Simulation summary

Formula	Symmetry	Case	Method	Remark	Substitutional energy [eV]
rhombohedral C	R-3m	P on a lattice site (site 1 of 2), 1/64 substitution	MACE-MPA-0 (machine-learned potential)	doubtful: it includes the strain energy of another functional's geometry	2.73